Calculations on Cs3RbS2 (#115) with PET-OMat-S (machine-learned potential) (remark: without LO-TO splitting) yield a highest phonon wavenumber at q = 0 (without LO–TO splitting) of 164 cm^-1.